Formula; Symmetry; Case; Theory; Remark; Result
RuRh4; I4/m; (001) surface, 7.5 Å film; rVV10; -; density of states within about 0.2 eV of the Fermi level 1.735 states/eV per atom
(11-20) Ti6GaN surface; R-3; 11.5 Å film; PBEsol; -; density of states within about 0.2 eV of the Fermi level 1.220 states/eV per atom
La2Pd6B; P-3m1; (0001) surface, 21.2 Å film; r2SCAN; -; density of states within about 0.2 eV of the Fermi level 0.337 states/eV per atom
(0 0 1) MoIr2 surface; I41/amd; 17.3 Å film; r2SCAN; -; density of states within about 0.2 eV of the Fermi level 0.704 states/eV per atom
(10-10) ScS surface; P63/mmc; 9.2 Å film; SCAN+rVV10; -; density of states within about 0.2 eV of the Fermi level 0.612 states/eV per atom
CaYPt4In2; P-6m2; -; r2SCAN; -; density of states within about 0.2 eV of the Fermi level 0.401 states/eV per atom
(10-10) Mg3ZnAl3Ge2 surface; P-62m; 11.7 Å film; PBEsol; doubtful; density of states within about 0.2 eV of the Fermi level 0.288 states/eV per atom
(11-20) InB2P2As surface; P3m1; 5.2 Å film; PBEsol; -; density of states within about 0.2 eV of the Fermi level 0.207 states/eV per atom
CoCu3Al; I4mm; -; PBEsol; -; "density of states within about 0.2 eV of the Fermi level 0.728 states/eV per atom; spin polarisation near the Fermi level -55.74 %; largest spin moment on one atom 1.638 μB"
TiAl; Pmma; (010) surface, 13.5 Å film; HSE06; -; density of states within about 0.2 eV of the Fermi level 0.555 states/eV per atom
Rh2CoSe6; C2/m; -; HSE06; -; density of states within about 0.2 eV of the Fermi level 0.185 states/eV per atom
(1 1 0) TaVW4 surface; P4/mmm; 6.7 Å film; HSE12+SOC; -; density of states within about 0.2 eV of the Fermi level 0.546 states/eV per atom
(1 1 0) MgPd5Ag4 surface; P4/mmm; 4.5 Å film; PBEsol; -; density of states within about 0.2 eV of the Fermi level 0.642 states/eV per atom
(11-20) RuPt surface; R-3m; 6.8 Å film; r2SCAN; -; density of states within about 0.2 eV of the Fermi level 1.583 states/eV per atom
IrSn4; -; thin (100)-oriented layer, about 13 Å thick, with Pb for the outermost Sn; PBEsol; doubtful; density of states within about 0.2 eV of the Fermi level 0.575 states/eV per atom
(1 1 0) Ta8Au surface; I4/mmm; 6.8 Å film; HSE06; -; density of states within about 0.2 eV of the Fermi level 0.893 states/eV per atom
Mg5Bi; R32; -; r2SCAN; -; density of states within about 0.2 eV of the Fermi level 0.454 states/eV per atom
(1 0 0) GdCr2Si2 surface; I4/mmm; 5.7 Å film; r2SCAN; -; "density of states within about 0.2 eV of the Fermi level 0.733 states/eV per atom; spin polarisation near the Fermi level 28.68 %; largest spin moment on one atom 7.014 μB"
CrSnO4; I-4m2; -; r2SCAN+rVV10; -; "density of states within about 0.2 eV of the Fermi level 0.113 states/eV per atom; spin polarisation near the Fermi level 100 %; largest spin moment on one atom 1.948 μB"
Ca5AuZn4; P4/mmm; (110) surface, 10.2 Å film; PBEsol; -; density of states within about 0.2 eV of the Fermi level 0.843 states/eV per atom
AlB2-type TaB2; P6/mmm; (10-11) surface, 12.4 Å film; v2-sregTM; -; density of states within about 0.2 eV of the Fermi level 0.229 states/eV per atom
(1 1 0) Nb4Ru5Zn surface; P4/mmm; 6.7 Å film; PBEsol; -; density of states within about 0.2 eV of the Fermi level 0.737 states/eV per atom
(0 0 1) YRu4P2 surface; P42/mnm; 5.6 Å film; r2SCAN; -; density of states within about 0.2 eV of the Fermi level 1.092 states/eV per atom
(1 0 1) HfAgGe2 surface; P4/nmm; 10.7 Å film; r2SCAN+rVV10; -; density of states within about 0.2 eV of the Fermi level 0.552 states/eV per atom
(11-20) Hf2GaC surface; R-3m; 4.9 Å film; r2SCAN+SOC; -; density of states within about 0.2 eV of the Fermi level 0.648 states/eV per atom
Ag4CuS2; R-3m; -; vdW-DF3-opt2; -; density of states within about 0.2 eV of the Fermi level 0.343 states/eV per atom
MgCo3Al2; -; thin (110)-oriented layer, about 8 Å thick, with In for the outermost Al; PBEsol; -; "density of states within about 0.2 eV of the Fermi level 1.165 states/eV per atom; spin polarisation near the Fermi level -62.59 %; largest spin moment on one atom 0.796 μB"
NbNi3; -; (0001) film, about 13 Å thick, with Ti for the outermost Nb; r2SCAN; -; density of states within about 0.2 eV of the Fermi level 0.395 states/eV per atom
SrScIn; -; thin (100)-oriented layer, about 7 Å thick (on the ordered crystal's own axes), with Mg for the outermost In; HSEsol; -; density of states within about 0.2 eV of the Fermi level 0.826 states/eV per atom
(11-20) BaCa2Mg2In2 surface; R-3m; 10.2 Å film; HSE06; -; density of states within about 0.2 eV of the Fermi level 0.398 states/eV per atom
(1 1 0) ordered Ba0.5Ca0.5Au surface; Fm-3m; 10.7 Å film; LDA; doubtful; density of states within about 0.2 eV of the Fermi level 0.651 states/eV per atom
(1 1 0) CoPt8 surface; I4/mmm; 17.5 Å film; HSE06; doubtful: the cells may be in different spin or electronic states, so their differences needn't come from the stated change; "density of states within about 0.2 eV of the Fermi level 0.608 states/eV per atom; spin polarisation near the Fermi level -1.42 %; largest spin moment on one atom 2.526 μB"